First-principles data

Compound  Space group  System  Functional  Remark  Result
alpha-silicon nitride  -  -1.5% uniaxial strain along [11-20]  GFN1-xTB (tight binding)  -  energy relative to the unstrained cell 1.947 meV/atom; uniaxial stress, positive in tension -3.629 GPa
Ge2SbGaTe5  P3m1, No. 156  +2% biaxial strain in the (0001) plane  rev-vdW-DF2  -  energy relative to the unstrained cell 4.242 meV/atom; mean in-plane stress, positive in tension 1.202 GPa
Hg6S2SeTe3  Cm  +1% biaxial strain in the (001) plane  LDA  -  energy relative to the unstrained cell 1.053 meV/atom; mean in-plane stress, positive in tension 0.586 GPa
mercury telluride  P3_221, No. 154  -0.5% biaxial strain in the (0001) plane  PBE  -  energy relative to the unstrained cell 0.087 meV/atom; mean in-plane stress, positive in tension -0.086 GPa
CsYHgSe3  Cmcm  -1% biaxial strain in the (001) plane  PET-OMat-S (machine-learned potential)  -  energy relative to the unstrained cell 1.035 meV/atom; mean in-plane stress, positive in tension -0.515 GPa
SiWO5  Pm, No. 6  +1.5% biaxial strain in the (001) plane, other dimensions held  rev-vdW-DF2  -  energy relative to the unstrained cell 2.284 meV/atom; mean in-plane stress, positive in tension 1.913 GPa
alpha-zinc orthovanadate  -  +2.4% biaxial strain in the (100) plane, other dimensions held  PBE  -  energy relative to the unstrained cell 10.33 meV/atom; mean in-plane stress, positive in tension 6.097 GPa
Al2PAs  R3m, No. 160  +1.5% uniaxial strain along [11-20]  SevenNet-l3i5+D3(BJ) (machine-learned potential)  -  energy relative to the unstrained cell 1.478 meV/atom; uniaxial stress, positive in tension 1.480 GPa
half-Heusler SnPdZr  -  +1.5% biaxial strain in the (111) plane  MACE-MPA-0 (machine-learned potential)  -  energy relative to the unstrained cell 6.075 meV/atom; mean in-plane stress, positive in tension 2.934 GPa
ScAlO3  C2/m  +1.5% biaxial strain in the (001) plane  PET-OMat-S (machine-learned potential)  -  energy relative to the unstrained cell 4.719 meV/atom; mean in-plane stress, positive in tension 4.581 GPa
aluminum nitride  Fm-3m, No. 225  -3% biaxial strain in the (110) plane  PBE  -  energy relative to the unstrained cell 33.74 meV/atom; mean in-plane stress, positive in tension -22.20 GPa
ReWS3Se  -  sheet, -1.5% uniaxial strain in its plane, at right angles to a shortest lattice vector  MACE-MPA-0 (machine-learned potential)  -  energy relative to the unstrained cell 2.115 meV/atom; uniaxial stress, positive in tension -1.471 N/m
Mo2CoNiSi2  R-3m  +2% biaxial strain in the (0001) plane  MACE-MPA-0 (machine-learned potential)  doubtful: it relaxed to a cell whose proportions differ from the given one's by over 8%  energy relative to the unstrained cell 4.059 meV/atom; mean in-plane stress, positive in tension 2.300 GPa
HfIr3Rh3As4  Amm2  -2% biaxial strain in the (100) plane  MACE-MPA-0 (machine-learned potential)  -  energy relative to the unstrained cell 7.361 meV/atom; mean in-plane stress, positive in tension -3.858 GPa
TiZrHf2O8  P2, No. 3  +2% biaxial strain in the (001) plane, other dimensions held  PBEsol  doubtful  energy relative to the unstrained cell 14.16 meV/atom
GaInSb2  P3m1, No. 156  -2.4% uniaxial strain along [11-20]  PBEsol  -  energy relative to the unstrained cell 4.056 meV/atom; uniaxial stress, positive in tension -1.661 GPa
Ge2STe  Cm, No. 8  -3% biaxial strain in the (100) plane  PBE  -  energy relative to the unstrained cell 12.02 meV/atom; mean in-plane stress, positive in tension -2.469 GPa
CsTlBrF2  Imm2  -1% uniaxial strain along [001]  MACE-MPA-0+D3(BJ) (machine-learned potential)  -  energy relative to the unstrained cell 0.125 meV/atom; uniaxial stress, positive in tension -0.153 GPa
Au3Pd2Cu2Al2  P3m1  +0.75% uniaxial strain along [0001]  SevenNet-0 (machine-learned potential)  -  energy relative to the unstrained cell 0.220 meV/atom; uniaxial stress, positive in tension 0.617 GPa
Tl3In3LuMg  P-4m2, No. 115  +1% biaxial strain in the (001) plane, other dimensions held  PET-OMat-S (machine-learned potential)  -  energy relative to the unstrained cell 1.399 meV/atom; mean in-plane stress, positive in tension 0.812 GPa
GeBi2Se2Te2  -  sheet, -2% uniaxial strain in its plane, at right angles to a shortest lattice vector  PBE  -  energy relative to the unstrained cell 2.058 meV/atom; uniaxial stress, positive in tension -1.469 N/m
Pb3SSe2  C2/m, No. 12  +3.6% biaxial strain in the (001) plane  r2SCAN  -  energy relative to the unstrained cell 16.50 meV/atom; mean in-plane stress, positive in tension 2.516 GPa
CoPdOS  R3m, No. 160  -1% biaxial strain in the (11-20) plane  PET-MAD-S 1.6 (machine-learned potential)  -  energy relative to the unstrained cell 2.814 meV/atom; mean in-plane stress, positive in tension -3.636 GPa
Ti8Si7Ge  P2/m, No. 10  +2.4% uniaxial strain along [100], other dimensions held  PET-OMAD-S (machine-learned potential)  doubtful  energy relative to the unstrained cell 3.314 meV/atom; uniaxial stress, positive in tension 2.977 GPa